CVMo (P2/m) was studied in PET-OMat-S (machine-learned potential), where its frequency of the highest optical mode at Γ in the computed cell equals 725.6 cm^-1 and its mixing enthalpy with respect to P-3m1 CV2 and P-3m1 CMo2 equals -11.93 meV atom⁻¹.

In3GaTe4 (Cmcm) was studied in GGA-PBEsol, where its average volume per atom equals 30 Å^3/atom.

MgPd2Ga (P4/mmm) was studied in SevenNet-0 (machine-learned potential), where its formation energy equals -0.7 eV atom⁻¹.

Within PET-OMAD-S (machine-learned potential), CaIrSn (P4/nmm) is found to have a softest optical mode frequency at q = 0 (negative if unstable) of 84.42 cm^-1.